DFT results

MoP [P-6m2], vacancy-assisted cobalt migration, replacing phosphorus, with a phosphorus-site vacancy as its partner / optB86b-vdW on r2SCAN geometries / magnetic moment of Co at the transition state 0.87 μB
Ti2AlN [P63/mmc], Co on Ti's site / RPBE on r2SCAN geometries / magnetic moment on the Co atom 1.18 μB